Calculated properties

| Compound | Case | Functional | Remark | Mean Ta polar displacement along the a axis [Å] | b component of the average Ta polar displacement [Å] | Polar displacement parallel to c averaged over tantalum sites [Å] |
|---|---|---|---|---|---|---|
| perovskite polymorph of KTaO3 | (001) film at +3% biaxial strain, space group Amm2, pseudocubic axes a ≤ b | DFT (LDA) | not checked against measurements | 0.125 | 0.125 | 0.000 |